{"formula": "SrBi4Ta2O11Te", "sg": "Pmc21", "xc": "revTPSS", "density [g/cm3]": 9.00}
{"formula": "AgBiTi2O6", "sg": "R3", "xc": "HSE06 hybrid DFT", "calculated minimum direct band gap [eV]": 3.68}
{"formula": "monoclinic Ca6RuBi2", "sg": "#14", "xc": "r2SCAN meta-GGA", "average volume per atom [A^3/atom]": 33}
{"formula": "triclinic Mg2Hf2OHF13", "sg": "#1", "xc": "the Bethe-Salpeter equation for an X-ray absorption spectrum (on r²SCAN's bands)", "Bethe–Salpeter O 1s photoabsorption cross section at the lowest-energy peak [Mb]": 7.13}
{"formula": "tetragonal CuGaGe2P4", "sg": "#121", "case": "(100) surface plane", "xc": "r2SCAN meta-GGA", "surface energy per unit area [J m-2]": 1.0}
{"formula": "monoclinic Cd2ZnBe7Te10", "sg": "#5", "xc": "r²SCAN+rVV10", "calculated VBM–CBM gap [eV]": 2.4}
{"formula": "trigonal hydroxymagnesium bromide (Mg(OH)Br)", "sg": "#156", "xc": "HSE06+D3", "calculated minimum direct band gap [eV]": 4.10, "density [g/cm3]": 3.69}
{"formula": "monoclinic CaCo6O12", "sg": "#12", "xc": "r²SCAN+U", "average volume per atom [A^3/atom]": 12}
{"formula": "orthorhombic Ta2WMo3", "sg": "#38", "xc": "r2SCAN meta-GGA", "E_form [eV per atom]": -0.2}
{"formula": "Li8Cu8B9C30N9I16", "sg": "P2", "xc": "r²SCAN+rVV10", "E_form [eV per atom]": -0.6}
{"formula": "rhombohedral Rb3KBa4Ti4Nb4O24", "sg": "#160", "xc": "DFT (PBEsol)", "bulk modulus K [GPa]": 115}
{"formula": "triclinic CsZrTiNbO7", "sg": "#2", "xc": "r²SCANh", "calculated minimum direct band gap [eV]": 4.71, "density [g/cm3]": 4.33}
{"formula": "cubic TiGe3", "sg": "#221", "xc": "DFT (PBEsol)", "average volume per atom [A^3/atom]": 16}
{"formula": "Ba2HgSi", "sg": "Fm-3m", "xc": "r2SCAN meta-GGA", "density [g/cm3]": 6.14, "signed distance to the hull of all other phases (positive above) [meV/atom]": 70, "energy of cohesion [eV per atom]": 2.79}
{"formula": "rhombohedral FeMoO3", "sg": "#148", "xc": "r²SCANh", "calculated minimum direct band gap [eV]": 1.39, "calculated fundamental gap including spin–orbit effects [eV]": 1.30, "density [g/cm3]": 6.19}
{"formula": "La2AlI3", "sg": "P21/c", "case": "(001) surface", "xc": "r2SCAN meta-GGA", "surface energy per unit area [J m-2]": 0.0}
{"formula": "orthorhombic TlGdTi2O6", "sg": "#36", "xc": "HSE06 hybrid DFT", "calculated VBM–CBM gap [eV]": 3.0}
{"formula": "tetragonal Ba2Bi6O8Se3", "sg": "#115", "case": "(113) surface plane", "xc": "r²SCAN+rVV10", "surface energy per unit area [J m-2]": 0.6}
{"formula": "CuMg3O4", "sg": "I4/mmm", "xc": "harmonic phonons (r²SCAN+U+rVV10, with PBEsol+U's Born charges)", "lowest q = 0 optical phonon wavenumber at the r2SCAN+U level (negative for an unstable mode) [cm^-1]": 193, "max. phonon frequency at q = 0 (r2SCAN+U, without NAC) [cm^-1]": 546, "minimum phonon frequency over cell-doubling q-points calculated with r2SCAN+U (negative values indicate imaginary modes) [cm^-1]": -505, "imaginary soft-mode frequency from r2SCAN with a Hubbard U correction (most negative value, 0 if none) [cm^-1]": -505, "maximum phonon frequency (r2SCAN+U) [cm^-1]": 637}
{"formula": "K3FeO4", "sg": "Pnma", "xc": "r²SCAN+U", "E_form [eV per atom]": -1.5}
{"formula": "trigonal Si5C2N4", "sg": "#157", "case": "temperature: 300, grain: 20", "xc": "Boltzmann equation in PET-MAD, on a structure that the potential relaxed and DFT didn't", "orientationally averaged lattice thermal conductivity κ_lat with grain-boundary scattering (d = 20 nm, T = 300 K, ML potential, BTE) [W/(m K)]": 17.47}
{"formula": "monoclinic CuGaSi2As4", "sg": "#7", "case": "(010) surface plane", "xc": "r2SCAN meta-GGA", "ionization potential [eV]": 5.0}
{"formula": "orthorhombic Cu2MnTi2O8", "sg": "#31", "xc": "r²SCAN+U", "elastic shear modulus [GPa]": 59, "Young's modulus [GPa]": 157}
{"formula": "hexagonal MoB2Te4", "sg": "#187", "xc": "r²SCAN+rVV10", "bulk modulus K [GPa]": 41}